First-principles data

Formula & Symmetry & System & Theory & Remark & Heat of formation [eV per atom] \\
\hline
Ca₃Mg₄ & I4/mmm, No. 139 & - & vdW-DF-cx & doubtful: it includes the strain energy of another functional's geometry & -0.06 \\
Ta6C5 & C2/m & - & PET-MAD-S 1.6 (machine-learned potential) & - & -0.75 \\
Mo₄AlSi₃Ge₄ & Imm2, No. 44 & - & PBEsol & - & -0.38 \\
Ni₂CuSn & Pmmm, No. 47 & - & LDA & doubtful: it includes the strain energy of another functional's geometry & -0.06 \\
Y₅Ge₆ & Cmmm, No. 65 & - & r2SCAN & - & -0.88 \\
Zn₃TeS₂ & Cmc2₁, No. 36 & - & LDA & doubtful: it includes the strain energy of another functional's geometry & -0.62 \\
Zn₃CdHg₂O₆ & Cm, No. 8 & - & PBEsol & - & -0.96 \\
Co₄BC & Fdd2, No. 43 & - & PBEsol & doubtful: the cell's symmetry or starting geometry may have kept it from a lower structure & -0.02 \\
Co₃Pt₅ & P4/mmm, No. 123 & - & MACE-MPA-0 (machine-learned potential) & - & -0.10 \\
CsKAl₂Te₄ & C2, No. 5 & - & MS2 & doubtful: it includes the strain energy of another functional's geometry & -0.86 \\
Sr₂CaI₆ & C2/m, No. 12 & 2D slab, 1-layer & LDA & doubtful: it includes the strain energy of another functional's geometry & -1.99 \\
Ta₂Ti₃NbMo₁₀ & Amm2, No. 38 & - & MACE-MPA-0 (machine-learned potential) & - & -0.12 \\
Mn₂PdNi₉ & P4/mmm, No. 123 & - & PBEsol & - & -0.04 \\
TaCrAlC & P6₃mc, No. 186 & - & mBEEF & doubtful: it includes the strain energy of another functional's geometry & -0.21 \\
InAu₂SnBi & C2/m, No. 12 & - & PBEsol & - & -0.12 \\
Mn₂Ta₂O₇ & C2/m, No. 12 & - & r2SCAN & not the ground state & -2.66 \\